First-principles data

At the r²SCAN-D4//ωB97X-D3(BJ) level, the gas-phase dissociative ionization e⁻ + SMe → CH3⁺ + S + 2 e⁻ (parent molecule: methanethiyl radical) (remark: not checked against measurements) shows a thermochemical onset at 0 K of 13.20 eV. According to DFT (r2SCAN), an O atom (bonded to 2 In and 2 Zn at 2.02 to 2.23 Å) in amorphous In-Ga-Zn-O (In:Ga:Zn = 3:1:2) (sample 2, generated by quenching, no defect introduced) (remark: such values missed their lab check; a learned potential made the glass) has a C_Q (e²qQ/h) of ¹⁷O of 3.99 MHz and an asymmetry parameter of the nuclear quadrupole interaction of 0.39. At the DFT (PBEsol) level, vacancy-compensated Sr-doped Pca2₁ HfO2, Sr on 3.12% of cation sites and vacancies on 1.56% of O sites ((001) film, -2% biaxial strain, Hf31SrO63 SQS cell, single domain, axis 1 = long axis, axis 3 ∥ P (fluorite reference)) (remark: not checked against measurements) shows an e33 of -0.80 C/m², an e31 of -0.79 C/m², an e32 of -1.52 C/m², an e15 of -0.03 C/m² and an e24 of 0.72 C/m². At the harmonic transition-state theory on RPBE//rev-vdW-DF2 level, HCl* dissociation to Cl* and H* on the Si-terminated (112) surface of tetragonal WSi2 shows a log10(kf/s⁻¹) at 200 °C of 9.5, a log10(kf/s⁻¹) at 300 °C of 9.9, a log10(kf/s⁻¹) at 400 °C of 10.1, a log10 of the backward rate constant in site⁻¹ s⁻¹ at 300 °C and unit coverages of -4.8 and a reactive sticking coefficient at 300 °C (log10) of -4.5. According to r²SCAN ΔSCF, an In atom (with a share of the trapped electrons; neighbours O at 2.09, 2.15 and 2.18 Å; nearest metal Zn at 2.79 Å; 1.62 Å from the defect) at an O vacancy (charge 0; the missing O was bonded to 1 In, 1 Ga and 1 Zn; nearest metals In at 1.6 Å, Ga at 1.7 Å, Zn at 1.8 Å, In at 3.7 Å and Zn at 4.0 Å) in low-density a-InGaZnO4 (ρ = 4.75 g/cm³) (remark: not checked against measurements; a learned potential made the glass) has a core-electron binding energy shift ΔCEBE of In 3d from the In mean in the defect-free film of 0.16 eV. According to DLPNO-CCSD(T)/CBS//B3LYP-D4 plus ωB97M-V/SMD solvation, the aqueous cleavage of the Ge-O bond of GeH2(SiH3)-OH (a cluster model of SiGe) by HCl (3 further explicit waters, etchant at 1 mol/L, its parts already together, associative path) (remark: this method missed its lab check) has a Gibbs free energy of activation ΔG‡ at 25 °C for the greatest climb from the reactants or any previously reached minimum of 30.7 kJ mol⁻¹ and a log10(k_Eyring/s⁻¹) per bond at 25 °C with 1 mol/L pre-associated etchant of 7.4. According to rev-vdW-DF2, SiHOCH(CH3)2 adsorbed on Si-terminated C49-TiSi2(021) (axes a < c < b) (remark: the surface itself rearranges) has a shortest O-Ti distance (adsorbate O, surface Ti) of 2.18 angstrom, a shortest silicon-silicon bond from adsorbate to surface of 2.37 angstrom, a shortest Si-Ti distance (adsorbate Si, surface Ti) of 2.59 angstrom, a C–C bond distance in the adsorbate of 1.52 angstrom, an intra-adsorbate C–O bond length of 1.48 angstrom and an intra-adsorbate O–Si bond length of 1.73 angstrom. At the DFT (PBEsol) level, a superlattice of alternating rutile TiO2 and SiO2 layers in the (001) orientation (1 and 3 cation planes in turn, stress-free, space group Cmmm, the ideal rutile cell's axes a ≤ b, single domain at 0 K and fixed strain) (remark: the same calculation in r2SCAN+rVV10 missed its lab check; undoped rutile TiO2 comes out much too soft) shows a lowest principal static dielectric constant of 16.6, a second-largest principal static dielectric constant of 20.8 and an ε_static (largest eigenvalue) of 34.5. At the r²SCAN+rVV10 with HSE06 band edges level, the ruthenium interstitial (Ru_i) in rhombohedral Sb2Te3 (space group R-3m) (chemical potentials referenced to the elemental phases) (remark: an unsure finite-size correction; a lower state may be missing; not checked against measurements) shows an E_form (EF at midgap) of 1.54 eV and a thermodynamically stable charge state at EF = E_VBM + Eg/2 of -2 e. At the DFT (r2SCAN) level, an O atom (bonded to 3 In; 3.57 Å from the defect) at an O vacancy (charge 0; the missing O was bonded to 2 In and 1 Ga; nearest metals Ga at 1.8 Å, In at 2.1 Å, In at 2.6 Å, In at 3.1 Å and In at 3.2 Å) in amorphous In-Ga-Zn-O (In:Ga:Zn = 10:1:1) (remark: such values missed their lab check; a learned potential made the glass; it may ionize in a larger cell) shows a C_Q (e²qQ/h) of ¹⁷O of 4.69 MHz and an asymmetry parameter of the nuclear quadrupole interaction of 0.59. At the r²SCAN+rVV10 level, (Mg, Ti) co-doped layered hexagonal AlN with 4.17% Mg and 4.17% Ti on the cation sites, layers held flat (zero external stress, random alloy modelled by one Al44Mg2Ti2N48 SQS) shows a CN_eff(N) of 4.7 and an average bond distance of N to its bonded neighbors of 1.953 angstrom. At the B2GP-PLYP-D3(BJ)//ωB97X-D3(BJ) level, the gas-phase dissociative ionization e⁻ + SiH3(hmds) → SiH2(hmds) + H⁺ + 2 e⁻ (hmds: bis(trimethylsilyl)amido) (remark: not checked against measurements) shows a thermochemical onset at 0 K of 17.35 eV. According to r²SCAN+rVV10, β-phase Si3N4(0001) with 6.0 NH2 and 6.0 NH per square nanometre and SiH3(NiPr2) adsorbed on it (intact molecule, surface coverage 0.67 nm^-2) has a Bader net charge on the adsorbed molecule or its fragments of -0.01 e and a vacuum energy level shift on adsorption of -0.06 eV. According to r²SCAN on HSE06 geometries, interstitial N in monoclinic ZrO2 (space group P21/c) (charge 0, spin 1/2, about C1 symmetry, nucleus: Zr with 7 O at 2.10 to 2.32 Å and 1 N at 2.20 Å, 2.2 Å from the atom with the most spin) (remark: this charge is never the stable one; the isotropic part is numerically unsure by about 3 MHz; the isotropic part lacks core polarization; in a test radical the isotropic part was over 25% off the all-electron value) has an a_iso(⁹¹Zr) of 5.74 MHz. At the HISS + one-dimensional multiphonon theory with HSE06 coupling level, a manganese dopant on a hafnium site (MnHf) in monoclinic HfO2 (space group P2_1/c) (spin state with total moment 5 μB for defect charge +2 and 4 μB for defect charge +1) (remark: the spin is unsure; the host also self-traps holes; such values missed their lab check badly, and real capture can be far faster) shows a direct non-radiative multiphonon capture cross-section for holes at 300 K, defect initially in charge state +1 of 1.9e-17 cm². At the PBEsol + dilute-defect thermodynamics level, Os2Al3 (space group I4/mmm) (0.2 at.% excess Al) (remark: the same calculation in r2SCAN missed its lab check on diffusion in compounds; uses lower magnetic states in which it wasn't relaxed) shows an in-plane (⟂ c) effective diffusion activation energy at 300 °C, Al vacancy mechanism, including formation and migration terms of 3.81 eV, a total effective activation energy Q for diffusion perpendicular to the c axis by the Al antisite/vacancy defect pair at 300 °C, sum of formation and migration terms of 2.87 eV, a total effective activation energy Q for diffusion perpendicular to the c axis by the Os antisite/vacancy defect pair at 300 °C, sum of formation and migration terms of 6.39 eV and a basal-plane apparent activation energy for diffusion by the Al interstitial mechanism at 300 °C, formation plus migration of 4.60 eV. According to scalar-relativistic CCSD(T), an isolated pair of neutral Ag and Bi atoms (lowest electronic state found, head-on collision, by centre-of-mass energy) (remark: not checked against measurements) has a distance of closest approach r0 at E = 300 eV of 1.026 angstrom and a distance of closest approach r0 at E = 1000 eV of 0.768 angstrom. At the ωB97M-V//ωB97X-D3(BJ) level, the gas-phase dissociation ZnMe(OEt)⁻ → Zn(OEt) + CH3⁻ (remark: not checked against measurements; the ion is at best metastable) shows a ΔE of dissociation at 0 K of 3.03 eV. According to transition-state theory on rev-vdW-DF2//r²SCAN+rVV10, the reaction SiH2Cl2(g) → SiHCl2* + H* (dissociative adsorption) at the two atoms of one dimer (bare Ge and bare Ge) on clean Si(001) 2×1 surface terminated by two atomic layers of Ge (surface cell area 2.36 nm²) (remark: r2SCAN+rVV10 missed its lab check on barriers) has a log10 k (s⁻¹) for barrier crossing from the adsorbed state, 800 °C of 8.5 and a log10 k (s⁻¹) for barrier crossing from the adsorbed state, 1000 °C of 9.0. At the ωB97M-V//ωB97X-D3(BJ) level, gaseous ZrCl(NMe2) (name: chloro(dimethylamido)zirconium) (remark: the singlet is spin-contaminated, so the true gap may differ much; a ground state's spin is unsure) shows a singlet–triplet splitting ΔEST (singlet minus triplet, no ZPE) of -0.02 eV. At the r²SCAN+rVV10 level, the reaction RuCp2 → C10H9Ru* + H* (by C-H scission, with the H going to the surface's N; RuCp2 = bis(cyclopentadienyl)ruthenium) at a full inhibitor layer of ethanol (bound by EtOH → C2H5O* + ½ H2; 6.7 per nm²), less one molecule per cell, on pristine (100) surface of TiN (1.78 nm² surface unit cell) (remark: not checked against measurements; a lower path may exist) shows a transition-state energy referenced to the reactants at infinite separation of 1.65 eV and a ΔE‡ shift of the TS level by the inhibitor (inhibited − uninhibited, best site on each) of 1.41 eV. According to r²SCAN+rVV10//rev-vdW-DF2, conversion of the ring species cyclo[CH2CHCHCH2CHCHCHCH]* to cyclo[CH2CHCHCHCHCHCHCH]* with release of H* onto Cu(111) (remark: the same calculation in rev-vdW-DF2 missed its lab check) has an energy barrier for the surface reaction from the adsorbed initial state of 0.85 eV and an apparent activation barrier, referenced to the gas-phase reactant of -0.51 eV. At the LAK on r²SCAN geometries level, an O atom (neighbours Ga at 1.83 Å (which has 4 O), Ga at 1.94 Å (5 O), In at 2.17 Å (5 O); 3.33 Å from the defect) at an O vacancy (charge +1; the missing O was bonded to 2 In and 2 Zn; nearest metals In at 1.9 Å, In at 2.3 Å, Zn at 2.3 Å, Zn at 2.4 Å and Zn at 3.4 Å) in amorphous In-Ga-Zn oxide (In:Ga:Zn = 1:3:2) (remark: a learned potential made the glass; this form is never the stable one in HSE06) shows a l = 0 component of the spin population in the atom's PAW augmentation sphere of 0.005 electrons and a p-electron spin moment of the atom within its PAW sphere of 0.044 electrons. According to PBEsol + Landauer transport, the asymmetric 46.4° grain boundary (12 -11 5)/(16 -3 -5) (Σ29) in bcc Mo (remark: the same calculation in r2SCAN missed its lab check) has a RA product of 0.923 fΩ m², a mean electron reflectivity seen from the (12 -11 5) grain of 52.9 %, a mean electron reflectivity seen from the (16 -3 -5) grain of 54.0 % and a Landauer conductance per unit area of 0.5797 ×10¹⁵ S/m². According to PBEsol + Boltzmann transport, L12 Al3Zr(111) with 16.4 O atoms per nm², deposited at random and annealed (configurational average (2 samples), supercell area A = 116 Å²) (remark: the same calculation in r2SCAN missed its lab check on pure metals; a wider cell would probably scatter more) has a diffuse scattering fraction 1 - p (0 for specular scattering) of 0.637 and a resistivity increase due to surface scattering times film thickness, per surface, for thick films of 10.98 μΩ cm nm. At the rev-vdW-DF2 level, a parallel bilayer of GaS on H-MoTe2 in AbA CaaC stacking (anion positions in capital letters, lowest plane first, strained to remove the lattice mismatch) (remark: not checked against measurements) shows a potential step ΔV (upper minus lower vacuum) of 37.9 mV, an interlayer shear mode frequency in the rigid-layer approximation of 13.7 cm^-1 and a rigid-layer LBM frequency of 26.8 cm^-1. According to scalar-relativistic PBE0, the isolated neutral Cl–Te diatomic system (energies in the center-of-mass system, collision at zero impact parameter, lowest state found) (remark: not checked against measurements) has a distance of closest approach r0 at E = 1 eV of 1.837 angstrom, a distance of closest approach r0 at E = 3 eV of 1.762 angstrom, a distance of closest approach r0 at E = 10 eV of 1.608 angstrom, a distance of closest approach r0 at E = 30 eV of 1.399 angstrom, a distance of closest approach r0 at E = 100 eV of 1.113 angstrom and a distance of closest approach r0 at E = 300 eV of 0.836 angstrom. At the ωB97M-V//ωB97X-D3(BJ) level, the negative-ion formation pathway Au(OH) + e⁻ → OH⁻ + Au in the gas phase (remark: not checked against measurements) shows a thermochemical onset at 0 K of 0.61 eV. At the ωB97X-D3(BJ) level, gaseous GeClI3 (name: chlorotriiodogermane) shows a stockholder (Hirshfeld) charge on Ge of 0.26 e, a stockholder (Hirshfeld) charge on Cl of -0.13 e and a Hirshfeld charge on each I atom of -0.04 e. According to DFT (r2SCAN), a Zn atom (neighbours O at 1.92, 1.93, 1.99 and 2.08 Å; nearest metal Zn at 2.84 Å; 4.91 Å from the defect) at an O vacancy holding one H (charge 0; as H on metal; the missing O was bonded to 1 Ga and 3 Zn; nearest metals Ga at 1.8 Å, Zn at 1.9 Å, Zn at 2.4 Å, Zn at 2.7 Å and Ga at 2.9 Å) in amorphous In-Ga-Zn oxide (In:Ga:Zn = 1:3:6) (remark: not checked against measurements; a learned potential made the glass; it may ionize in a larger cell; the isotropic part lacks core polarization; this form is never the stable one in HSE06) has an a_iso(⁶⁷Zn) of 24.7 MHz, a principal ⁶⁷Zn hyperfine coupling constant of smallest magnitude of 23.7 MHz, an intermediate-magnitude principal value of the ⁶⁷Zn hyperfine tensor of 24.1 MHz and a principal value of A(⁶⁷Zn) with the largest magnitude of 26.4 MHz. At the LAK on r²SCAN geometries level, a Ga atom (bonded to 4 O; 2.80 Å from the defect) at interstitial H (charge -1; as a hydroxyl; nearest metals In at 2.6 Å, In at 2.6 Å, In at 2.7 Å, Ga at 2.8 Å and In at 2.8 Å) in amorphous In-Ga-Zn-O (In:Ga:Zn = 2:2:1) (remark: such values missed their lab check; a learned potential made the glass; it may ionize in a larger cell; metals trap two of the electrons, and in HSE06 such forms are almost never as stable as charge +1) shows a nuclear quadrupole coupling constant C_Q of ⁷¹Ga of -14.2 MHz. According to LAK on r²SCAN geometries, an O vacancy (charge +1; the missing O was bonded to 4 In; nearest metals In at 1.9 Å, In at 2.0 Å, In at 2.5 Å, Zn at 2.9 Å and In at 3.0 Å) in amorphous indium zinc oxide with an atomic In:Zn ratio of 1:2 (remark: not checked against measurements; a learned potential made the glass; it may ionize in a larger cell; this form is never the stable one in HSE06) has a root-mean-square width of the entire electron spin resonance spectrum arising from indium, gallium and hydrogen hyperfine interactions of 281.4 mT, a standard deviation of the full EPR spectrum due to In, Ga and H hyperfine splittings excluding the largest-contributing nucleus of 67.6 mT and a participation ratio (PR) of the spin density as a fraction of a roughly 160-atom cell of 0.060.